Simulation summary

Compound & Case & Functional & Remark & O 1s binding energy shift in the initial-state approximation, relative to the O mean in the pristine film [eV] & Initial-state oxygen 1s core-electron binding energy minus that of the same atom without the defect [eV] \\
\hline
amorphous InGaZnO$_{4}$ generated with a cooling rate of 3 K/ps & O atom (bonded to 1 In, 2 Ga and 1 Zn; 3.13 Å from the defect) at an O vacancy (charge +2; the missing O was bonded to 3 In; nearest metals In at 2.2 Å, In at 2.3 Å, In at 2.4 Å, Zn at 2.8 Å and Ga at 3.4 Å) & r²SCAN & not checked against measurements; a learned potential made the glass; includes a lasting rearrangement of the glass; without the cell's charged background, about 0.2 eV higher per unit of positive charge; with the core hole its sign may differ & 0.19 & 0.09 \\